Task: estimate the PBEsol result for the (202̄5) facet of Cu₃IrMg₂ (R3̄m).
Answer: surface energy γ 1.68 J m⁻²

Q: What does r2SCAN+rVV10 give for the (001) facet of příbramite (CuSbSe₂)?
A: The surface energy γ is 0.30 J m⁻².

Task: estimate the PBEsol result for IrMgO₄ (P2/c).
Answer: cell volume per atom 10.8 Å^3/atom

Task: estimate the r2SCAN result for the (101) facet of tetrarooseveltite (BiAsO₄).
Answer: surface energy γ 0.56 J m⁻²

Task: estimate the an estimate of Ce³⁺'s light (r2SCAN+U ΔSCF and a learned potential's force constants, scaled to measurement) result for Al₂Ba₄NaB₈O₁₈Br₃ (P4₂nm).
Answer: estimated photon energy of 5d → 4f emission from trivalent cerium 3.50 eV

Q: What does r2SCAN give for Sn₂Sb₂Te₅ (P3̄m1)?
A: The E_form of the lowest-energy stoichiometric antisite pair is 0.09 eV.

Q: What does r2SCAN+rVV10 give for the (010) facet of ordered In₀.₅Al₀.₅N (Pna2₁)?
A: The surface energy γ is 2.16 J m⁻².

Task: estimate the r2SCAN result for GaRh₅Hf₂ (Pbam).
Answer: ρ_calc 12.99 g/cc, energy above the convex hull of competing phases -67 meV per atom, cohesive energy per atom 6.31 eV/atom and total density of states (TDOS) at E_F 0.55 per eV per atom